First-principles data

At the DFT-LDA level, silver cyanide (#160) (remark: doubtful: it relaxed to a cell whose proportions differ from the given one's by over 8%) shows a frequency of the lowest Γ-point optical mode (negative values denote imaginary frequencies) of 100.9 cm⁻¹.